First-principles data

According to r2SCAN+rVV10, WCl5 adsorbed on clean Mo(110) (slab cell with a surface area of 1.12 nm²) has a d(W_ads–Mo_surf), shortest of 2.59 Å, a d(Cl_ads–Mo_surf), shortest of 2.42 Å, a Δd_max(W–Cl)/d0 upon adsorption of 14 % and an adsorbate net charge from Bader analysis of -1.69 e.